## wurtzite AlN (space group P63mc), B on Al's site next to Ge on Al's site, charge 0, spin 1/2, about C1 symmetry, nucleus: N with 1 B at 1.58 Å, 2 Al at 1.93 to 1.95 Å and 1 Ge at 2.08 Å, 2.08 Å from the atom with the most spin
DD-PBE0 on HSE06 geometries results
remark: this charge is never the stable one
isotropic hyperfine parameter A_iso of ¹⁴N: 97.1 MHz
¹⁴N anisotropic hyperfine constant b (A∥ = a + 2b): 10.5 MHz
¹⁴N nuclear quadrupole coupling constant: -1.15 MHz
atomic spin population (Voronoi partitioning): 0.212 electrons

## wurtzite GaN (space group P63mc), Au on Ga's site, charge -1, spin 1/2, about C3v symmetry, nucleus: N with 3 Ga at 1.92 Å and 1 Au at 2.15 Å, 2.15 Å from the atom with the most spin
HSE06 results
isotropic hyperfine parameter A_iso of ¹⁴N: 33.2 MHz
¹⁴N anisotropic hyperfine constant b (A∥ = a + 2b): 15.9 MHz
¹⁴N nuclear quadrupole coupling constant: 2.12 MHz
η: 0.00
atomic spin population (Voronoi partitioning): 0.316 electrons
atomic s spin population ρs (PAW sphere): 0.015 electrons

## ZrSiO4 (space group I41/amd), La on Zr's site next to N on O's site, charge +1, spin 1/2, about C1 symmetry, nucleus: N with 1 O at 1.37 Å, 1 Si at 1.81 Å, 1 Zr at 2.26 Å and 1 La at 2.64 Å, part of the defect and with the most spin
HSE06 results
remark: a lower, rearranged state exists
isotropic hyperfine parameter A_iso of ¹⁴N: 38.5 MHz
¹⁴N anisotropic hyperfine constant b (A∥ = a + 2b): 36.8 MHz
¹⁴N nuclear quadrupole coupling constant: -6.68 MHz
η: 0.66
atomic spin population (Voronoi partitioning): 0.671 electrons
atomic s spin population ρs (PAW sphere): 0.022 electrons

## h-boron nitride, carbon–magnesium defect pair (C_N–Mg_B), at the measured lattice, charge +1, spin 1/2, about Cs symmetry, nucleus: N with 3 B at 1.44 to 1.45 Å, 2.45 Å from the atom with the most spin, mean of 2 alike, the higher in isotropic coupling's size of 2 such
PBEsol on HSE06 geometries results
isotropic hyperfine parameter A_iso of ¹⁴N: 4.71 MHz
¹⁴N anisotropic hyperfine constant b (A∥ = a + 2b): 2.11 MHz
¹⁴N nuclear quadrupole coupling constant: 0.29 MHz
atomic spin population (Voronoi partitioning): 0.037 electrons

## sinoite (disilicon dinitride oxide), aluminum–phosphorus defect pair (Al_Si–P_Si), charge -1, spin 1/2, about C1 symmetry, nucleus: N with 1 P at 1.71 Å and 2 Si at 1.73 to 1.74 Å, 1.71 Å from the atom with the most spin
DD-PBE0 on HSE06 geometries results
remark: this charge is never the stable one
isotropic hyperfine parameter A_iso of ¹⁴N: 14.2 MHz
¹⁴N anisotropic hyperfine constant b (A∥ = a + 2b): 1.42 MHz
¹⁴N nuclear quadrupole coupling constant: -3.11 MHz
atomic spin population (Voronoi partitioning): 0.030 electrons

## β-silicon nitride, aluminum–silicon defect pair (Al_Si–Si_N), charge +1, spin 1/2, on the N site with 3 Si at a mean 1.73 Å, about C1 symmetry, nucleus: N with 3 Si at 1.72 to 1.73 Å, 3.09 Å from the atom with the most spin
r²SCAN on HSE06 geometries results
remark: this charge is never the stable one; in a test radical the isotropic part was over 25% off the all-electron value
isotropic hyperfine parameter A_iso of ¹⁴N: 11.9 MHz
¹⁴N anisotropic hyperfine constant b (A∥ = a + 2b): 2.34 MHz

## germanium, carbon–nitrogen defect pair (C_Ge–N_Ge), at the measured lattice, charge -2, spin 1/2, about C1 symmetry, nucleus: N with 1 C at 1.24 Å and 1 Ge at 1.86 Å, part of the defect, 4.2 Å from the atom with the most spin
DD-PBE0 on HSE06 geometries results
remark: probably depends on the cell's size
isotropic hyperfine parameter A_iso of ¹⁴N: 1.11 MHz
¹⁴N anisotropic hyperfine constant b (A∥ = a + 2b): 0.02 MHz
atomic spin population (Voronoi partitioning): 0.001 electrons